First-principles data

MnCo₂Al [P4/mmm] / DFT-PBEsol / lattice constant a 3.958 Å / lattice constant c 2.842 Å